Within r2SCAN, LiCu<sub>3</sub>S<sub>2</sub> in Ibam is found to have an energy separation ΔE to the next valence band of 0.06 eV.